Computed values

crystal, space group, system, method, remark, ⁷³Ge hyperfine principal value A_1 (ordered by increasing magnitude) [MHz], ⁷³Ge A-tensor principal component (second largest in magnitude) [MHz], principal ⁷³Ge HFCC of greatest magnitude [MHz]
diamond-cubic Ge, Fd-3m, "Cu on Ge's site, at the measured lattice, charge 0, spin 1/2, about Cs symmetry, nucleus: Ge with 4 Ge at 2.45 to 2.47 Å, 6.12 Å from the atom with the most spin, mean of 4 alike", HSE06, probably depends on the cell's size; sensitive to the k-mesh; the isotropic part lacks core polarization, -1.35, -1.43, -4.96